DFT results

The Cr_In defect in monoclinic In₂Ge₂O₇ (1/6 substitution) was studied in r2SCAN+rVV10, where its net spin moment of the cell equals 3 μB and its largest spin moment on one atom equals 2.567 μB.
Within HSE06, the V_In⁰ defect (site 2 of 5) in orthorhombic In₅GaP₅Sb (space group Pmm2) (24-atom simulation cell) (remark: doubtful) is found to have a net spin moment of the cell of 0.000 μB and a largest spin moment on one atom of 0.000 μB.
A neutral P vacancy in Ag3PSe4 (space group P-43n) (32-atom cell) was studied in PBEsol+SOC (remark: doubtful: the moment doesn't fit the electron count, so bands are partly filled on this k-mesh), where its net spin moment of the cell equals 1.286 μB, its largest spin moment on one atom equals 0.138 μB and its largest orbital moment on one atom, in size equals 0.002 μB.
The Kᵢ⁰ defect in monoclinic KCr₅S₈ (space group C2/m) (28-atom simulation cell) was studied in r²SCAN (remark: not the ground state), where its net spin moment of the cell equals 31 μB and its largest spin moment on one atom equals 2.994 μB.
The Pb_Se⁰ defect (next to 3 Mg and 3 Sn) in trigonal MgPbSnSe₃ (space group P3m1) (54-atom simulation cell) was studied in DD-RSH-CAM (remark: doubtful: a hybrid seldom loses a moment, so this one has probably kept a false state from its start), where its net spin moment of the cell equals 0.000 μB and its largest spin moment on one atom equals 0.000 μB.
Within r²SCAN, the As_Se defect (site 3 of 7) in rhombohedral Mg₂Cd₄HgSe₇ (space group R3m) (1/28 substitution) (remark: doubtful: the moment doesn't fit the electron count, so bands are partly filled on this k-mesh) is found to have a net spin moment of the cell of 0.556 μB and a largest spin moment on one atom of 0.134 μB.
The V_Al⁰ defect in monoclinic YSc₃Al₂N₆ (space group P2/m) (24-atom simulation cell) was studied in AM05 (remark: doubtful: the moment doesn't fit the electron count, so bands are partly filled on this k-mesh), where its net spin moment of the cell equals 1.751 μB and its largest spin moment on one atom equals 0.317 μB.
Within LDA, the V_In⁰ defect (site 2 of 2) in monoclinic CsKIn₂I₄ (space group P2/m) (32-atom simulation cell) is found to have a net spin moment of the cell of 0.950 μB and a largest spin moment on one atom of 0.178 μB.
The Co_V defect in cubic Rb₂LiVF₆ (space group Fm3̄m) (1/4 substitution) was studied in r²SCAN, where its net spin moment of the cell equals 8.627 μB and its largest spin moment on one atom equals 2.918 μB.
Within PBEsol+SOC, a neutral Gd vacancy in GdH2O2Cl (space group P21/m) (24-atom cell) (remark: doubtful) is found to have a net spin moment of the cell of 21.86 μB, a largest spin moment on one atom of 6.754 μB and a largest orbital moment on one atom, in size of 0.016 μB.
The Re_Ge defect in thortveitite-type Sc₂Ge₂O₇ (space group C2/m) (1/6 substitution) was studied in r2SCAN+D3(BJ), where its net spin moment of the cell equals 1 μB and its largest spin moment on one atom equals 0.516 μB.
The S_F defect (3-fold site) in orthorhombic KCd₂F₅ (space group Immm) (1/20 substitution) was studied in LDA, where its net spin moment of the cell equals 1 μB and its largest spin moment on one atom equals 0.587 μB.
Within optB86b-vdW, the N_S defect (site 2 of 3) in trigonal Pb₆S₅Se (space group P3̄m1) (1/15 substitution) (remark: doubtful: the moment doesn't fit the electron count, so bands are partly filled on this k-mesh) is found to have a net spin moment of the cell of 0.503 μB and a largest spin moment on one atom of 0.043 μB.
Within r2SCAN+D3(BJ), Pb substituting for In (site 4 of 8) in In4TeSe2S (space group Pm) (1 in 16) (remark: doubtful: the moment doesn't fit the electron count, so bands are partly filled on this k-mesh) is found to have a net spin moment of the cell of 0.778 μB and a largest spin moment on one atom of 0.102 μB.
Mo substituting for I (site 2 of 4) in NaAuI4O12 (space group P1) (1 in 8) was studied in v2-sregTM, where its net spin moment of the cell equals 1.021 μB and its largest spin moment on one atom equals 0.495 μB.
Within r2SCAN+rVV10, the Sn_Fe defect in tavorite FeSO₄F (space group C2/c) (1/4 substitution) (remark: not the ground state) is found to have a net spin moment of the cell of 14 μB and a largest spin moment on one atom of 3.985 μB.